First-principles data

DFT (PBEsol) gives SnGeSi4O12 [C2, No. 5] (remark: doubtful: the cell and its end members may not have kept one structure) an energy relative to the composition-weighted average of GeSi2O6 and SnSi2O6 in their C2 forms of 2.036 meV/atom.